Computed values

Compound, Symmetry, System, Method, Result
ScYSb₄, "Amm2, No. 38", -, optB88-vdW, DOS within ~0.2 eV of E_F 0.530 states/eV per atom
CrSe2, P-3m1, -, optB88-vdW, net magnetization 0.75 μB per atom
PtS₂, -, 2D sheet, GGA-PBEsol, conduction band minimum below the vacuum level 4.59 eV
TaNb4C5, C2/m, -, MACE-MPA-0 (machine-learned potential), cell volume per atom 11.4 A^3/atom